bare W(110), reaction RuO4 → RuO3* + O* (dissociative adsorption), 1.13 nm² cell by r2SCAN+rVV10 (remark: a structure isn't fully relaxed; other bonds change too; the saddle covers only a later part of the step) => zero-point correction to the transition-state energy (relative to the separated reactants) -0.05 eV
CO₂ adsorbed on RhSi(011) (MnP type, b < a < c setting) with Si termination by detailed balance with unit sticking on optB88-vdW//rev-vdW-DF2 (remark: the same calculation in rev-vdW-DF2 missed its lab check on binding energies) => log10 of the desorption rate constant in s⁻¹ (200 °C) 8.3, log10 of the desorption rate constant in s⁻¹ (300 °C) 9.6, log10 of the desorption rate constant in s⁻¹ (400 °C) 10.5
hydroxylated m-ZrO₂(1̄11) slab with 4.5 bridge-bonded OH per nm² of surface, Si atom (in SiH2; bonded to 2 H, and to 2 O of the surface) of reacted SiH2Cl2 (split into SiH2 (on O) and 2 × Cl (on Zr)), surface coverage 0.75 nm⁻² by HSE06 ΔSCF on r2SCAN+rVV10 geometries (remark: not checked against measurements; other products may be lower) => core-level Si 2p3/2 binding-energy shift (relative to Si bonded to 2 H and 2 Cl in gaseous SiH2Cl2) -2.47 eV
clean (0001) surface of ruthenium, O atom (bonded to O, and to Ru of the surface) of intact adsorbed O2, surface coverage 0.99 nm⁻² by r2SCAN ΔSCF on r2SCAN+rVV10 geometries (remark: at best metastable, as a reacted form is lower) => core-level O 1s binding energy (from the Fermi level, calibrated to one measured line) 530.28 eV
doubly H-occupied O vacancy in amorphous indium gallium zinc oxide (In:Ga:Zn = 4:1:1), EF = EC, with ½O₂ and ½H₂ as reference states by r2SCAN meta-GGA (remark: a learned potential made the glass; not checked against measurements) => standard deviation over sites of the formation energy (charge +2) 0.29 eV, standard deviation over sites of the formation energy (charge 0) 0.41 eV
clean Mo(110) vs. a-Si₃N₄ bearing 4.3 NH₂/nm² and 4.3 NH/nm², initial uptake of MoCl5 after the inhibitor N,N-dimethylaniline (100 Pa; a full layer wherever it stays), 10 Pa precursor partial pressure by transition-state theory on optB88-vdW//r2SCAN+rVV10 (no better than guessing on published processes) (remark: r2SCAN+rVV10 missed its lab check on sticking probabilities; first steps on ideal surfaces, not a film's selectivity; one patch of a glass that a learned potential made; the limits are for a further step that takes 1 s or no time; the slab has a lower form; this approach missed its lab check on selectivity; uptake on Mo(110) may be too high; uptake on Si3N4 may be too high) => lower limit of log10 of the uptake rate on Mo(110) over that on Si3N4 (550 °C) -3.6, upper limit of log10 of the uptake rate on Mo(110) over that on Si3N4 (550 °C) 0.4
monoclinic HfO₂ (1̄11) surface after fluorination (18.3 × 10¹⁴ F atoms/cm²), intact adsorbed RuO4, surface coverage 0.76 nm⁻² by r2SCAN on r2SCAN+rVV10 geometries (remark: the surface is metastable, as it has a lower form; a bond of the surface opens) => shift of the vacuum level by the adsorbate (relative to the adsorbate-free surface) -0.46 eV
GeAsSe [Pnna], sodium interstitial defect by DD-RSH-CAM (remark: the carriers may be the host's own; a lower state may be missing; a further charge may be stable; this method missed its lab check) => only stable charge 1 e
gas-phase dissociative electron attachment e⁻ + TeHMe → TeMe + H⁻ by B2GP-PLYP-D3(BJ)//ωB97X-D3(BJ) (remark: not checked against measurements) => thermochemical threshold energy at 0 K 2.08 eV
TiO₂ in the rutile structure with Al on 1 of the Ti sites and F on 1 of the O sites in 8 formula units, most stable configuration found, (101)-oriented film pseudomorphic on RuO₂, P1 symmetry, axes of the ideal rutile cell by DFT-LDA (remark: the same calculation in PBEsol on the r2SCAN+rVV10 structure missed its lab check; for one orientation of the dopants) => optical permittivity along a 6.55, optical permittivity along b 6.37, optical permittivity along c 7.45
hydrogenated amorphous silicon, with 10% H (modelled as H12Si108), one Ar atom, at one cell's bottleneck, in a ring of 12 Si atoms, centred 2.18 Å from the nearest atom of the undisturbed glass, closest contact Ar to Si 2.61 Å by PBE0-D3(BJ) on r2SCAN+rVV10 geometries (remark: not checked against measurements; a learned potential made the glass) => barrier to permeation (highest point of the easiest path through the glass, relative to the free gas) 5.10 eV, barrier to diffusion (highest point of the easiest path through the glass, relative to the lowest site) 5.05 eV
threefold-coordinated Ga atom with one dangling bond and three N neighbours, near the interface between SiO₂ and GaN(11̄00), 0.7 Å into the GaN from interface 1, total charge 0, reaction: Ga• + H2 → Ga-H + H by HSE06 hybrid DFT (remark: one path at one site in one model; a doubtful saddle; no saddle lies above both ends; not checked against measurements) => forward barrier 0.97 eV